Calculated properties

An In atom (bonded to 5 O; 3.23 Å from the defect) at interstitial H (charge +1; as a hydroxyl; nearest metals Zn at 2.3 Å, In at 2.7 Å, Zn at 2.8 Å, In at 2.9 Å and Zn at 3.0 Å) in amorphous In-Zn-O with In:Zn = 1:2 was studied in r2SCAN meta-GGA (remark: not checked against measurements; a learned potential made the glass; includes a lasting rearrangement of the glass; without the cell's charged background, about 0.2 eV higher per unit of positive charge; with the core hole its sign may differ), where its initial-state In 1s core-level binding energy shift relative to the In average in the defect-free film equals 0.18 eV and its initial-state contribution to the In 1s binding energy shift, referenced to the same atom with no defect present equals -0.24 eV.
Within r2SCAN meta-GGA, an In atom (bonded to 6 O; 2.65 Å from the defect) at interstitial H (charge +1; as a hydroxyl; nearest metals Ga at 2.5 Å, In at 2.7 Å, In at 2.7 Å, Ga at 2.8 Å and In at 3.1 Å) in amorphous In-Ga-O with In:Ga = 1:1 (remark: not checked against measurements; a learned potential made the glass; without the cell's charged background, about 0.2 eV higher per unit of positive charge; with the core hole its sign may differ) is found to have an initial-state In 1s core-level binding energy shift relative to the In average in the defect-free film of -0.26 eV and an initial-state contribution to the In 1s binding energy shift, referenced to the same atom with no defect present of -0.08 eV.
Within r2SCAN meta-GGA, an In atom (bonded to 6 O; 3.99 Å from the defect) at interstitial H (charge -1; as a hydroxyl; nearest metals Ga at 2.4 Å, In at 2.7 Å, In at 2.7 Å, In at 2.9 Å and In at 3.1 Å) in amorphous indium gallium zinc oxide with an atomic ratio of In:Ga:Zn = 4:1:1 (remark: not checked against measurements; a learned potential made the glass; metals trap two of the electrons, and in HSE06 such forms are almost never as stable as charge +1; includes a lasting rearrangement of the glass; without the cell's charged background, about 0.2 eV higher per unit of positive charge; with the core hole its sign may differ) is found to have an initial-state In 1s core-level binding energy shift relative to the In average in the defect-free film of -0.22 eV and an initial-state contribution to the In 1s binding energy shift, referenced to the same atom with no defect present of -0.51 eV.
Within r2SCAN meta-GGA, an In atom (bonded to 5 O; 3.34 Å from the defect) at an O vacancy holding two H (charge 0; as two H on metals; the missing O was bonded to 3 In and 1 Zn; nearest metals In at 2.0 Å, In at 2.1 Å, In at 2.4 Å, Zn at 2.7 Å and In at 3.3 Å) in amorphous In-Zn-O with In:Zn = 2:1 (remark: not checked against measurements; a learned potential made the glass; with the core hole its sign may differ) is found to have an initial-state In 1s core-level binding energy shift relative to the In average in the defect-free film of 0.03 eV and an initial-state contribution to the In 1s binding energy shift, referenced to the same atom with no defect present of 0.02 eV.
An In atom (bonded to 5 O; to 6 O without the defect; 3.45 Å from the defect) at an O vacancy holding one H (charge -1; as H on metal; the missing O was bonded to 2 In and 1 Ga; nearest metals Ga at 1.8 Å, In at 2.0 Å, In at 2.4 Å, In at 3.4 Å and In at 3.5 Å) in amorphous In-Ga-O with In:Ga = 2:1 was studied in r2SCAN meta-GGA (remark: not checked against measurements; a learned potential made the glass; it may ionize in a larger cell; metals trap two of the electrons, and in HSE06 such forms are almost never as stable as charge +1; includes a lasting rearrangement of the glass; without the cell's charged background, about 0.2 eV higher per unit of positive charge; with the core hole its sign may differ), where its initial-state In 1s core-level binding energy shift relative to the In average in the defect-free film equals 0.16 eV and its initial-state contribution to the In 1s binding energy shift, referenced to the same atom with no defect present equals 0.39 eV.